r²SCAN+rVV10 run on polar o-HfO₂ with 3.12% of the cations replaced by Be and 1.56% of the O sites left vacant as compensation, (111)-oriented film at +2% epitaxial strain, biaxial, one Hf₃₁BeO₆₃ special quasirandom structure, uniform switching through the t-phase (remark: the tetragonal structure is distorted) finished: transition-state cell volume normalised by the number of cation sites = 33.69 Å^3, theoretical band gap (at the transition state) = 4.6 eV
r²SCAN+rVV10 run on ZrO₂:(La,Mo) in the polar Pca2₁ phase, on 12.5% and 6.25% of cation sites respectively, fully relaxed, single Zr₂₆La₄Mo₂O₆₄ SQS finished: unit-cell volume per cation site = 35.53 Å^3, avg. polar displacement of anions vs. ideal fluorite lattice sites = 0.247 Å
r²SCAN+rVV10 run on wurtzite GaN with In on 16.7% of the cation sites, (0001) film at +1% biaxial strain, one quasi-random Ga40In8N48 cell, uniform polarization reversal through the layered hexagonal structure finished: transition-state cell volume normalised by the number of cation sites = 23.36 Å^3, transition-state c/a ratio = 1.545, theoretical band gap (at the transition state) = 1.8 eV
r²SCAN+rVV10 run on polar orthorhombic (Pca21) ZrO2 with Ba on 6.25% of the cation sites and Ta on 12.5% of the cation sites, stress-free, one quasi-random Zr26Ta4Ba2O64 cell, uniform polarization reversal with oxygen crossing the cation planes, through Pbcm finished: transition-state cell volume normalised by the number of cation sites = 34.11 Å^3, theoretical band gap (at the transition state) = 3.7 eV